DFT results

## the gas-phase ion-pair formation e⁻ + MoCl2(CO) → MoCl(CO)⁺ + Cl⁻ + e⁻
B2GP-PLYP-D3(BJ)//ωB97X-D3(BJ) results
remark: not checked against measurements; a ground state's spin is unsure
thermochemical threshold energy at 0 K: 8.02 eV

## Si-terminated tetragonal MoSi₂(112) surface with one Si atom at 4.4 Å depth replaced by B
BEEF-vdW on rescaled rev-vdW-DF2 geometries results
remark: the same calculation in rev-vdW-DF2 missed its lab check on pure metals
substitution energy (B taken from gaseous BH3 minus 3/2 H2, Si returned to solid Si): 0.93 eV

## beta-Si₃N₄ [#176], C–B defect pair (CSi–BSi), charge +1, spin 1, about Cs symmetry
r2SCAN on HSE06 geometries results
remark: such values missed their lab check; not corrected for spin contamination
zero-field splitting D (spin-spin part only): 39460 MHz
size of the zero-field splitting E (spin-spin part only): 298 MHz

## Si(100)-(2×1) with two F atoms per dimer, one at each end, C atom (in CH3AlCl; bonded to 3 H and Al) of reacted AlMe2Cl (split into CH3AlClF (with F from the slab, on F) and CH3 (on Si)), coverage 0.85 per nm²
HSE06 ΔSCF on r2SCAN+rVV10 geometries results
remark: its lab check passed, but had no case like this; other products may be lower
core-level C 1s binding energy (from the vacuum level of the adsorbate-free surface, calibrated to one measured line): 289.83 eV

## the gas-phase dissociative ionization e⁻ + GeCp(OH) → GeCp⁺ + OH + 2 e⁻
PBE0-D3(BJ)//ωB97X-D3(BJ) results
remark: not checked against measurements
thermochemical threshold energy at 0 K: 9.25 eV

## bare W(110), C atom (bonded to H, N and C, and to W of the surface; one of 2 alike) of intact adsorbed pyrrole, coverage 0.88 per nm²
r2SCAN ΔSCF on r2SCAN+rVV10 geometries results
remark: its lab check passed, but had no case like this
core-level C 1s binding energy (from the Fermi level, calibrated to one measured line): 284.77 eV

## Ta-doped SnO₂ (P42/mnm, 2.08% of Sn sites substituted, 5.7×10²⁰ cm⁻³), periodic array of neutral dopants, at the undoped r2SCAN lattice, no spin-orbit coupling
LAK on r2SCAN geometries results
remark: not checked against measurements
Fermi level above the conduction band edge: 0.843 eV

## 3C-SiC [#216], Zn incorporated on the C sublattice (ZnC)
DFT (r2SCAN) results
distance from the Zn atom to its nearest neighbour, C (charge +4): 2.14 Å
displacement of the Zn atom from the lattice site (charge +4): 1.30 Å
distance from the Zn atom to its nearest neighbour, Si (charge +3): 2.22 Å
displacement of the Zn atom from the lattice site (charge +3): 0.14 Å

## N2 adsorbed on Mo/N-terminated β-Mo2N(001)
detailed balance with unit sticking on r2SCAN+rVV10//rev-vdW-DF2 results
remark: the same calculation in rev-vdW-DF2 missed its lab check on binding energies
log10 of the desorption rate constant in s⁻¹ (200 °C): 1.1
log10 of the desorption rate constant in s⁻¹ (300 °C): 3.8
log10 of the desorption rate constant in s⁻¹ (400 °C): 5.7

## Si0.5Ge0.5(100), with OH on each dimer's Si and H on its Ge, on alternate sides of the row, Hf atom (in C6H18HfN3; bonded to 3 N, and to O of the surface) of the adsorbed product of the step O-H* + Hf(NMe2)4 → O-Hf(NMe2)3* + HNMe2, coverage 0.82 per nm²
r2SCAN ΔSCF on r2SCAN+rVV10 geometries results
remark: its lab check passed, but had no case like this; one random arrangement of the alloy; its calibration, in a metal, may not carry over; the product may have lower forms; less sure for a transition metal in a compound
core-level Hf 4f7/2 binding energy (from the vacuum level of the adsorbate-free surface, calibrated to one measured line): 19.74 eV

## elementary step cyclo[CH(SiI₃)CHCHCHCH]_ads → cyclo[CH(SiI₂)CHCHCHCH]_ads + I_ads at the Si-terminated CoSi₂(111) surface
r2SCAN+rVV10//rev-vdW-DF2 results
remark: not checked against measurements
reaction energy (each species adsorbed separately): -1.48 eV

## the reaction CCHCHCHCHC* → CHCHCHC* + CHC* on Si-terminated Mo3Si(110)
RPBE//rev-vdW-DF2 results
remark: not checked against measurements
reaction energy (each species adsorbed separately): 0.22 eV